First-principles data

DFT (r2SCAN) run on Ti₆Al₄N₃ [R-3m] finished: bulk elastic modulus = 157 GPa
a fit to the RPA's screening (on r2SCAN's bands) run on La₂SiO₅ [P2₁/c] finished: inverse screening length = 1.40 Å⁻¹
r2SCAN+rVV10 run on Pb₂Bi₂Cu₂O₄TeSe [P4mm] finished: vacuum-level shift from one side of a freestanding layer to the other = 0.18 eV
r2SCAN+D4 run on Ga₂SiS₂ [R3m] finished: bulk elastic modulus = 39 GPa
DFT (r2SCAN) run on Lu₂ZnSe₄(111) surface [Fd-3m] finished: surface energy per unit area = 0.67 J/m²
r2SCAN+rVV10 run on AgGaP₂S₆ [P312] finished: area-normalized exfoliation energy = 16.8 meV/Å²
DFT (r2SCAN) run on Zr2IrPtAuHg [Amm2], (010) surface finished: surface energy per unit area = 1.31 J/m²
hybrid DFT (HSE06) run on ZnAl₂P₂S [Pca2₁], carriers: holes finished: minimum same-k energy spacing between the topmost valence band and the next near the valence band maximum in HSE06 = 0.05 eV